Simulation summary

[r²SCAN] Cu₂Cr₃HfS₈ (Pmna): average phonon frequency of the Cu atoms = 142 cm^-1, average phonon frequency of the Cr atoms = 219 cm^-1, average phonon frequency of the Hf atoms = 101 cm^-1, average phonon frequency of the S atoms = 273 cm^-1